First-principles data

transition-state theory on r²SCAN+rVV10 (no better than guessing on published processes) run on Ru(0001) (bare) vs. AlN(0001) (top Al sites: 3/4 NH₂, 1/4 NH₃), initial uptake of (benzene)(1,3-cyclohexadiene)ruthenium with no inhibitor, precursor partial pressure 10 Pa (remark: this method missed its lab check on sticking probabilities; first steps on ideal surfaces, not a film's selectivity; this approach missed its lab check on selectivity; uptake on AlN may be too low; uptake on Ru(0001) may be too high) finished: log10 of the uptake rate on Ru(0001) over that on AlN (250 °C) = 23.0, log10 of the uptake rate on Ru(0001) over that on AlN (350 °C) = 19.7